Calculated properties

a-InZnO (In:Zn = 2:1), In atom (with a share of the trapped electrons; neighbours O at 2.08, 2.15, 2.19 and 2.35 Å; nearest metal In at 2.93 Å; 2.26 Å from the defect) at interstitial H (charge -1; as a hydroxyl; nearest metals Zn at 2.2 Å, In at 2.3 Å, In at 2.4 Å, In at 2.6 Å and Zn at 2.7 Å)
functional: r2SCAN meta-GGA
remark: not checked against measurements; a learned potential made the glass; it may ionize in a larger cell; metals trap two of the electrons, and in HSE06 such forms are almost never as stable as charge +1; includes a lasting rearrangement of the glass; without the cell's charged background, about 0.2 eV higher per unit of positive charge; with the core hole its sign may differ
In 1s binding energy shift in the initial-state approximation, relative to the In mean in the pristine film: 0.09 eV
defect-induced initial-state shift in the In 1s binding energy of the same atom: 0.40 eV

amorphous oxide with a metal composition of In:Ga:Zn = 4:1:1, In atom (bonded to 5 O; to 6 O without the defect; 2.27 Å from the defect) at an O vacancy (charge 0; the missing O was bonded to 4 In; nearest metals In at 1.9 Å, In at 2.2 Å, In at 2.3 Å, In at 2.7 Å and In at 3.9 Å)
functional: r2SCAN meta-GGA
remark: not checked against measurements; a learned potential made the glass; with the core hole its sign may differ
In 1s binding energy shift in the initial-state approximation, relative to the In mean in the pristine film: 0.32 eV
defect-induced initial-state shift in the In 1s binding energy of the same atom: 0.46 eV